a-InZnO (In:Zn = 5:1), O atom (bonded to 4 In at 2.15 to 2.24 Å), defect-free, quenched sample 4 by r2SCAN (remark: such values missed their lab check; a learned potential made the glass) => oxygen-17 quadrupolar coupling C_Q 1.26 MHz, quadrupolar asymmetry 0.74
a-InZnO (In:Zn = 2:1), O atom (bonded to 1 In and 3 Zn at 1.95 to 2.19 Å), defect-free, quenched sample 3 by HSE06 on r2SCAN geometries (remark: such values missed their lab check; a learned potential made the glass) => oxygen-17 quadrupolar coupling C_Q -0.97 MHz
amorphous indium gallium zinc oxide with an atomic ratio of In:Ga:Zn = 2:1:3, O atom (bonded to 1 In, 1 Ga and 2 Zn; to 1 In, 1 Ga and 1 Zn without the defect; 2.69 Å from the defect) at interstitial H (charge -1; as a hydroxyl; nearest metals Ga at 2.3 Å, Zn at 2.6 Å, Ga at 2.6 Å, In at 2.8 Å and In at 2.8 Å) by HSE06 on r2SCAN geometries (remark: such values missed their lab check; a learned potential made the glass; metals trap two of the electrons, and in HSE06 such forms are almost never as stable as charge +1; includes a lasting rearrangement of the glass; the sign means little, as η is near 1) => oxygen-17 quadrupolar coupling C_Q 2.69 MHz
amorphous Ga-Zn oxide (Ga:Zn = 1:2), O atom (bonded to 1 Ga and 3 Zn; 3.93 Å from the defect) at interstitial H (charge -1; as H on metal; nearest metals Zn at 1.6 Å, Zn at 1.6 Å, Ga at 3.0 Å, Zn at 3.5 Å and Zn at 3.6 Å) by r2SCAN (remark: such values missed their lab check; a learned potential made the glass; usually not the lowest form at this charge; includes a lasting rearrangement of the glass) => oxygen-17 quadrupolar coupling C_Q -1.68 MHz, quadrupolar asymmetry 0.76
amorphous indium gallium zinc oxide with an atomic ratio of In:Ga:Zn = 4:2:3, O atom (neighbours Ga at 1.93 Å (which has 5 O), In at 2.12 Å (6 O), In at 2.27 Å (5 O), Zn at 2.31 Å (4 O); 2.5 Å from the defect) at an O vacancy with one H 2.8 Å away (charge -1; as H on metal; the missing O was bonded to 3 In; the metals nearest to the vacant site are In at 1.9 Å, In at 2.0 Å, In at 2.5 Å, In at 3.1 Å and In at 3.2 Å) by LAK on r2SCAN geometries (remark: such values missed their lab check; a learned potential made the glass; metals trap two of the electrons, and in HSE06 such forms are almost never as stable as charge +1; the sign means little, as η is near 1) => oxygen-17 quadrupolar coupling C_Q -2.25 MHz, quadrupolar asymmetry 0.92
a-InGaO (In:Ga = 1:1), O atom (bonded to 4 Ga at 1.85 to 2.25 Å), defect-free, quenched sample 5 by HSE06 on r2SCAN geometries (remark: such values missed their lab check; a learned potential made the glass) => oxygen-17 quadrupolar coupling C_Q 3.82 MHz
a-InZnO (In:Zn = 1:5), O atom (bonded to 3 In and 1 Zn; 3.55 Å from the defect) at an O vacancy (charge 0; the missing O was bonded to 1 In and 3 Zn; nearest metals Zn at 1.7 Å, In at 1.8 Å, Zn at 2.1 Å, Zn at 2.2 Å and Zn at 3.2 Å) by LAK on r2SCAN geometries (remark: such values missed their lab check; a learned potential made the glass; includes a lasting rearrangement of the glass) => oxygen-17 quadrupolar coupling C_Q 1.98 MHz
amorphous-phase In2O3, O atom (bonded to 3 In at 1.99 to 2.11 Å), defect-free, quenched sample 7 by HSE06 on r2SCAN geometries (remark: such values missed their lab check; a learned potential made the glass) => oxygen-17 quadrupolar coupling C_Q 5.94 MHz